Simulation summary

According to ωB97M-V with measured sublimation enthalpies and rev-vdW-DF2's formation energy of the solid, the reaction Ni(acac)2(g) + SiH3N(CH3)2(g) → NiSi(s) + 2 Hacac(g) + CH3NCH2(g) + H2(g) (Hacac: acetylacetone (enol), acac: acetylacetonate) (remark: this method missed its lab check) has an enthalpy change of the reaction at 298 K of -0.37 eV. At the DFT-HSE06 level, the F–Sn complex (F_i–Sn_Ga) in monoclinic IGZO in P2/m (no cation disorder, net spin moment per supercell 1 μB in charge state +1 and 0 μB in charge state 0) (remark: one vibration describes it poorly; such values missed their lab check) shows an effective phonon energy ħΩ in charge state +1, along the +1/0 configuration coordinate of 20 meV, a Huang–Rhys factor in charge state 0, starting from the geometry of charge state +1 of 64 and an effective phonon energy ħΩ in charge state 0, along the +1/0 configuration coordinate of 27 meV. According to r²SCAN molecular dynamics, the recoil ejection of H2O from the surface of α-cristobalite SiO2(101) with 4.9 F per nm², then modified (added HF: 1.2 per nm²) (kick along the outward normal to the group H2O as a whole, which has no covalent bonds to the surface and whose O lies 0.46 Å below the highest atom, 1.63 nm² cell at 0 K, one trajectory after a recoil of 0.2623 eV) (remark: may be off, as the trajectory didn't conserve energy well) has a vertical displacement of H2O at 31.3 fs of 0.52 Å, a vertical displacement of H2O at 62.8 fs of 1.01 Å, a vertical displacement of H2O at 97.3 fs of 1.51 Å, a vertical displacement of H2O at 133.3 fs of 2.02 Å and a vertical displacement of H2O at 169.3 fs of 2.51 Å. At the DFT-HSE06 level, a Ta-on-Bi substitution (Ta_Bi) in rhombohedral bismuth telluride shows a dNN(Ta–Te) at q = +2 of 2.73 Å, an off-centre displacement of the Ta atom at charge +2 of 0.18 Å, a dNN(Ta–Te) at q = +1 of 2.80 Å, an off-centre displacement of the Ta atom at charge +1 of 0.23 Å, a dNN(Ta–Te) at q = 0 of 2.83 Å and an off-centre displacement of the Ta atom at charge 0 of 0.24 Å.